Computed values

Crystal  System  Theory  Wiberg bond order (WBO) of the germanium–silicon bond to the leaving group  q_IAO(central Ge) [e]  Charge of the departing Si atom in the intrinsic atomic orbital basis [e]  Bond order (Wiberg) of the nascent Ge–O bond
second transition state in the aqueous oxidation of the Ge-Si bond of GeH2(OH)-SiH3 (a cluster model of SiGe) by peracetic acid with HF  3 further explicit waters, etchant at 1 mol/L, its parts already together, multistep oxidation; at this point: Ge-O forms, Ge-Si breaks, O-O breaks and 3 H transfers  ωB97M-V/SMD//B3LYP-D4  0.71  0.53  0.71  0.16